Computed values

zincblende gallium nitride in F-43m, cubic, +1.2% biaxial strain in the (001) plane by PBE -> theoretical Eg 1.64 eV [observed: unstrained GaN (cubic, F-43m): band gap = 3.23 eV (300 K)]
WSeTe in P-6m2, +3% biaxial strain in the (0001) plane by PBE0@PBE -> theoretical Eg 1.40 eV
Mn3Ni2PtSb3 in P3m1, trigonal, -1% biaxial strain in the (0001) plane by PBEsol -> theoretical Eg 0.00 eV
Ga3Rb in I-4m2, tetragonal, -1.2% biaxial strain in the (100) plane by HSE06@PBE (remark: doubtful: the k-points may have missed a band edge, or a crossing of bands) -> theoretical Eg 0.51 eV
Ru4Ir3 in P3m1, -1.5% uniaxial strain along [11-20] by PBEsol -> theoretical Eg 0.00 eV
Bi2GeSeTe3, sheet by PBE -> theoretical Eg 0.19 eV
AlSc2Ga3N6 in P3m1, +2% uniaxial strain along [0001] by PBE -> theoretical Eg 1.35 eV
ordered Mg0.75Zn0.25O in R3m, rhombohedral, +2% biaxial strain in the (0001) plane, other dimensions held by PBE -> theoretical Eg 2.18 eV
Ga3AlP4 in P3m1, -2% uniaxial strain along [0001] by LDA -> theoretical Eg 1.25 eV
ordered Tl3Si0.5Ge0.5F7 in Cmmm, orthorhombic by PBEsol -> theoretical Eg 3.39 eV
rubidium hexafluorosilicate in Fm-3m, cubic, +0.5% uniaxial strain along [111] by mBJ -> theoretical Eg 11.73 eV
yttrium niobate in P-4m2, tetragonal by HSE06@PBE -> theoretical Eg 3.80 eV [observed: YNbO4 (C2/c): optical gap = 4.4 eV (luminescence excitation spectrum)]